Formula  Space group  Theory  Magnetic moment [μ_B/atom]
CuAlCl4  I-4  DFT (r2SCAN)  0.0